Simulation summary

Q: What does DFT (PBEsol) give for the band of the bend of OH bonded to Si (mixed with the Si-O stretch of OH bonded to Si; motion of the slab's own bonds; 4 modes per cell) at the reacting site before the step O-H* + RuCpEt(CO)2 → O-Ru(C5H5)(CO)2* + C2H6 on hydroxylated (101) face of α-cristobalite SiO2 with 4.9 OH nm⁻² present as single silanols (in-plane cell area of 1.6 nm²) (remark: such values missed their lab check in r2SCAN+rVV10)?
A: The intensity-weighted band centre (harmonic) is 992 cm⁻¹.